NbMo(110) in Pm-3m, d_slab = 9.0 Å
functional: DFT (r2SCAN)
computed energy band gap: 0.0 eV

Au4Cu4In(100) in I4/m, d_slab = 12.1 Å
functional: DFT (r2SCAN)
computed energy band gap: 0.0 eV

Ca2Zn2SiGe in P-6m2, (11-20) surface, 8.4 Å film
functional: hybrid DFT (HSE06)
computed energy band gap: 0.7 eV

NiAgBi2(10-10) in P-3m1, d_slab = 11.1 Å
functional: DFT (LDA)
computed energy band gap: 0.0 eV